Pt2MnGa (I4/mmm) | DFT (r2SCAN) | interband ε2 at 3 eV: 15 | interband ε2 at 5 eV: 9.3
monoclinic La3Al2Si4 (C2/m) | DFT (r2SCAN) | plasma frequency: 3.86 eV | root mean square (RMS) electron velocity on the Fermi surface: 4.99 ×10⁵ m/s | ρ·λ: 18.0 ×10⁻¹⁶ Ω m² | smallest principal plasma frequency: 3.21 eV | plasma frequency along the direction where it is highest: 4.34 eV | product of resistivity and electron mean free path along the most favourable axis: 14.7 ×10⁻¹⁶ Ω m²
cubic K2FeIO6 (Fm-3m) | DFT (r2SCAN) | splitting between the top valence band and the next same-spin band: 0.05 eV
Y2Pd4Pt2B (I4/mmm) | DFT (r2SCAN) | interband ε2 at 3 eV: 15 | interband ε2 at 5 eV: 9.2
cubic Rb2ZrAt6 (Fm-3m) | r2SCAN+rVV10 shifted to the HSE06 gap | refractive index extrapolated to infinite wavelength: 2.32 | high-frequency relative permittivity: 5.39 | refractive index at 589 nm: 2.79 | energy at which direct absorption first reaches 1 per micrometre: 2.21 eV | computed absorption threshold measured from the band-gap energy: 0.12 eV | energy at which direct absorption first reaches 10 per micrometre: 2.47 eV
orthorhombic Tl2BaCeCl8 (Pmmm) | r2SCAN+rVV10 | conduction-band density-of-states effective mass: 20 m_e | effective density of states in the conduction band at 300 K: 2.2e+21 per cm³ | splitting between the lowest and second-lowest conduction bands: 0.00 eV | mh*: 1.1 m_e | effective hole mass for density of states calculations: 1.1 m_e | effective valence band density of states (300 K): 2.9e+19 per cm³
rhombohedral Na3CrNp3S8 (R-3m) | DFT (r2SCAN) | dNN(Cr–S): 2.52 angstrom | dNN(Np–S): 2.76 angstrom | dNN(Na–S): 2.88 angstrom
monoclinic Sr8MgZn2 (C2/m) | DFT (r2SCAN) (remark: elastically unstable) | elastic stiffness constant C46: 2.8 GPa
monoclinic CsAgBiBr6 (C2) | r2SCAN+rVV10 | number of 5p electrons per cesium atom in filled states: 6.0 | centre of gravity of the occupied Cs 5p states with respect to the top of the valence band: -6.95 eV | number of 4d electrons per silver atom in filled states: 9.6 | centre of gravity of the occupied Ag 4d states with respect to the top of the valence band: -3.25 eV | number of 6s electrons per bismuth atom in filled states: 2.0 | centre of gravity of the occupied Bi 6s states with respect to the top of the valence band: -9.43 eV
orthorhombic LaZn3As3 (Pnma) | DFT (r2SCAN) | shear modulus: 39.9 GPa | elastic modulus: 101 GPa | Poisson's ratio σ: 0.26 | density ρ: 6.22 g/cc | K: 69.5 GPa | universal anisotropy factor AU: 0.29
trigonal Ba3TiSn2O9 (P-3m1) | DFT (r2SCAN) | basal-plane hole effective mass: 1.9 m_e | effective hole mass along the crystallographic c axis: 1.9 m_e
orthorhombic SrCaCuAs2 (Cmc21) | DFT (r2SCAN) | E_f: -1.0 eV atom⁻¹
trigonal ErTmO2S (P3m1) | DFT (r2SCAN) | basal-plane hole effective mass: 0.73 m_e | effective hole mass along the crystallographic c axis: 6.1 m_e
monoclinic BaCrWO6 (C2) | r2SCAN+U | computed Eg^dir: 1.12 eV | computed electronic band gap Eg with SOC included: 1.11 eV
orthorhombic KEr2CuS4 (Cmcm) | DFT (r2SCAN) (remark: 4f levels left out) | energy above hull (E_hull): 0.0 meV/atom | density ρ: 5.30 g/cc
cubic TaFeRuGe (F-43m) | DFT (r2SCAN) | volume-normalized absorption cross section of a small nanosphere in water (400–700 nm): 6.8 μm²/μm³ | volume-normalized absorption cross section of a small nanosphere in water (700–1350 nm): 4.0 μm²/μm³